formula, symmetry, case, method, remark, result
B8 AlAs, -, "biaxial ε∥ = +1%, (0001) plane", PBEsol, -, "density of states within about 0.2 eV of the Fermi level 0.187 states/eV per atom; mean Fermi velocity 7.109 10⁵ m/s; energy relative to the unstrained cell 1.224 meV/atom; mean in-plane stress, positive in tension 1.292 GPa"
triclinic C₄H₅N₃O₅, No. 2, -, r²SCAN, -, computed smallest direct gap 2.866 eV
CdTa2Mo, P4/mmm, -, MS-B86bl, doubtful, density of states within about 0.2 eV of the Fermi level 0.344 states/eV per atom; mean Fermi velocity 3.223 10⁵ m/s
monoclinic ordered Mg₀.₅Zn₀.₃₇₅Cd₀.₁₂₅Se, No. 5, uniaxially strained by +4.5% along [001], HSE06, -, lattice constant a 8.324 Å; lattice constant b 11.37 Å; lattice constant c 8.695 Å; density 4.188 g/cm³; mean distance to the nearest neighbour 2.514 Å; shortest distance from Se to its first shell of neighbours 2.466 Å